Compound & System & Method & Mean nitrogen-aluminum bond length to the surface before the kick [Å] & Initial Bader charge of the N recoil atom [e] & Average net atomic charge (Bader) per Al atom bonded to it before the recoil is applied [e] \\
\hline
AlN(10-10) with every top-layer Al capped by one OH group and every top-layer N capped by one H & recoil ejection of N from the surface, N sitting 3.08 Å below the top atom, 4-fold coordinated to substrate Al, kicked straight out along the normal, lateral cell area 0.93 nm², 0 K & r2SCAN meta-GGA & 1.88 & -2.39 & 2.41 \\